DFT results

With r2SCAN+D3(BJ)-ATM, we obtain for V_Ag^0 (site 1 of 2) in CaAg2TeSe4 (space group Imma) (periodic cell with 32 atoms) a density of electronic states g(E) within roughly 0.4 eV on either side of the Fermi level of 0.347 states/eV per atom.
With r2SCAN meta-GGA, we obtain for V_Ca^0 (next to 2 Au, 6 Ca and 6 Pt) in Ca6Pt5Au (space group Immm) (periodic cell with 24 atoms) a density of electronic states g(E) within roughly 0.4 eV on either side of the Fermi level of 0.283 states/eV per atom.
With DFT (PBEsol), we obtain for Cu_Sn^0 in Ni3AgCu2Sn2 (space group P-4m2) (periodic cell with 32 atoms) a density of electronic states g(E) within roughly 0.4 eV on either side of the Fermi level of 0.505 states/eV per atom.
Calculations on Bi_Sb in Zr5Al2Sb (space group Fmmm) (1/4 substitution) with DFT-LDA yield a density of electronic states g(E) within roughly 0.4 eV on either side of the Fermi level of 1.162 states/eV per atom.
Calculations on the (100) Y2Au2Pb surface (space group P4_2/mnm) (film 15.9 angstroms in thickness) with DFT (PBEsol) yield a density of electronic states g(E) within roughly 0.4 eV on either side of the Fermi level of 0.582 states/eV per atom.
With HSE12s, we obtain for Rh_Ir in Ir4Cu3O12 (space group Im-3) (1/8 substitution) (remark: doubtful: the cell isn't fully relaxed) a density of electronic states g(E) within roughly 0.4 eV on either side of the Fermi level of 0.081 states/eV per atom, a spin polarization near the Fermi level of -99.93 %, a total magnetic moment per cell of 18 μ_B and a maximum spin magnetic moment on a single atom of 0.921 μ_B.
With HSE06 hybrid DFT, we obtain for Mg7ScRh2Ag6 (space group I4mm) a density of electronic states g(E) within roughly 0.4 eV on either side of the Fermi level of 0.280 states/eV per atom and an alloy formation enthalpy from the P4/mmm parent compounds Sc4RhAg3 and Mg4RhAg3 of -29.58 meV/atom.
Calculations on Ti2Se3 (space group R-3) with WC yield a density of electronic states g(E) within roughly 0.4 eV on either side of the Fermi level of 0.714 states/eV per atom.